Calculated properties

Crystal, Case, Theory, Remark, Result
the aqueous cleavage of the Ge-O bond of Ge(OH)F2-OSiH3 (a cluster model of SiGe's oxide) by H2O2 (keeping its O-O bond), "3 further explicit waters, etchant at 1 mol/L, associative path", ωB97M-V/C-PCM//B3LYP-D4, "this method missed its lab check; in ωB97M-V/SMD it lies below a neighboring minimum, so is no barrier from that side", "TS2 free energy referenced to the free reactants (H-transfer step, T = 25 °C) 11.2 kJ mol⁻¹"
aqueous cleavage of the Si-O bond of Si(C(CH3)3)(OH)2-OSiH3 (a cluster model of a low-k film or a silane's monolayer) by H3PO4, "3 further explicit waters, etchant at 1 mol/L, associative path", LC-ωPBE-D3(BJ)/SMD//B3LYP-D4, "this method missed its lab check; in ωB97M-V/SMD it lies below a neighboring minimum, so is no barrier from that side", "TS2 free energy referenced to the free reactants (H-transfer step, T = 25 °C) 85.6 kJ mol⁻¹; TS3 free energy referenced to the free reactants (H transfer, 25 °C) 91.0 kJ mol⁻¹"
reaction of the HfO2 model cluster Hf(OH)3-OHf(OH)3 with two molecules of HF in water that breaks the Hf–O bond, "3 further explicit waters, etchant at 1 mol/L, its parts already together, a path on which the metal first binds the new group", r2SCAN-D4/SMD//B3LYP-D4, "this method missed its lab check; includes the metal's uptake of water; the metal may hold too few waters; forms with a further bridge, which can be much lower, were left out", Gibbs free energy of TS2 (Hf–F bond formation) relative to the separated reactants at 25 °C -121.6 kJ mol⁻¹
HF-induced splitting of ScCl2(H2O)-NHSc(OH)2(H2O) (ScN model cluster) at its Sc–N bond with H3O⁺ as co-reactant under aqueous conditions, "3 further explicit waters, etchant at 1 mol/L, its parts already together, a path on which the metal first binds the new group", ωB97M-V/SMD//B3LYP-D4, "this method missed its lab check; no saddle was found, so a constrained structure stands in for it; a structure keeps a stray imaginary mode; includes the metal's uptake of water; the metal may hold too few waters; forms with a further bridge, which can be much lower, were left out", "ΔG of TS2 vs. separated reactants (Sc–N cleavage, 25 °C) -141.0 kJ mol⁻¹"
oxidation of the Si–Ge bond in SiGe (modeled by the cluster Si(GeH3)2(OH)-GeH3) by H2O2 combined with HF in aqueous solution, "3 further explicit waters, etchant at 1 mol/L, its parts already together, multistep oxidation", LC-ωPBE-D3(BJ)/SMD//B3LYP-D4, this method missed its lab check; a structure keeps a stray imaginary mode, "ΔG_TS2 relative to the separated reactants, concerted Ge-O formation, Si-Ge and O-O scission and 4 H transfers, 25 °C 110.5 kJ mol⁻¹"
H3PO4-induced splitting of the Si–N bond in a water-solvated silicon nitride cluster (Si(NH2)(OH)2-NH2), "3 further explicit waters, etchant at 1 mol/L, associative path", LC-ωPBE-D3(BJ)/SMD//B3LYP-D4, "this method missed its lab check; in ωB97M-V/SMD it lies below a neighboring minimum, so is no barrier from that side", "TS2 free energy referenced to the free reactants (H-transfer step, T = 25 °C) -30.1 kJ mol⁻¹"
breaking of the silicon–silicon bond in SiH3-SiH3 (a molecular model of silicon) by the OH⁻ ion in water, "2 further explicit waters, etchant at 1 mol/L, associative path", r2SCAN-D4/SMD//B3LYP-D4, "this method missed its lab check; in ωB97M-V/SMD it lies below a neighboring minimum, so is no barrier from that side", "Gibbs free energy ΔG at 25 °C of the second transition state, in which the Si–Si bond breaks, referenced to infinitely separated reactants 30.4 kJ mol⁻¹"
oxidation of SiH2(OH)-SiH3 (a cluster analogue of silicon) at its Si-Si linkage by H2O2 plus HCl in aqueous media, "3 further explicit waters, etchant at 1 mol/L, its parts already together, multistep oxidation", DLPNO-CCSD(T)/CBS//B3LYP-D4 plus ωB97M-V/SMD solvation, "this method missed its lab check; in ωB97M-V/SMD it lies below a neighboring minimum, so is no barrier from that side", "TS2 free energy referenced to the free reactants (H-transfer step, T = 25 °C) 44.1 kJ mol⁻¹"
Si–O bond cleavage in Si(OH)F2-OSi(OH)3 (SiO2 cluster model) by HF with H3PO4 in aqueous solution, "3 further explicit waters, etchant at 1 mol/L, its parts already together, associative path", PBE0-D3(BJ)/SMD//B3LYP-D4, "this method missed its lab check; in ωB97M-V/SMD it lies below a neighboring minimum, so is no barrier from that side", "TS2 free energy referenced to the free reactants (H-transfer step, T = 25 °C) 31.5 kJ mol⁻¹"